DFT results

wurtzite GaN (P63mc), Fe on Ga's site next to Sn on Ga's site, charge +1, spin 5/2, about Cs symmetry, nucleus: Ga with 4 N at 1.94 to 1.95 Å, 3.17 Å from the atom with the most spin, mean of 2 alike by HSE06 (remark: the isotropic part lacks core polarization) -> isotropic hyperfine parameter a(⁶⁹Ga) 5.65 MHz, dipolar hyperfine coupling T(⁶⁹Ga) (A∥ = A_iso + 2T) 0.97 MHz